Simulation summary

compound; symmetry; theory; ionization potential [eV]
MgLi2O2(0001) slab; P-3m1; r2SCAN; 3.6